DFT results

Ni<sub>5</sub>Sb (Cmmm, orthorhombic) was studied in DFT (r2SCAN), where its density of states within about 0.2 eV of the Fermi level equals 1.223 states/eV per atom. Within DFT (PBEsol), Sc<sub>3</sub>P<sub>2</sub>Se (Immm, orthorhombic) is found to have a density of states within about 0.2 eV of the Fermi level of 0.286 states/eV per atom, a shear modulus (Hill average) of 68.16 GPa, a Young's modulus (Hill average) of 166.7 GPa, a Poisson's ratio (Hill average) of 0.223, a longitudinal speed of sound in a polycrystal of 6.821 km/s and a transverse speed of sound in a polycrystal of 4.074 km/s.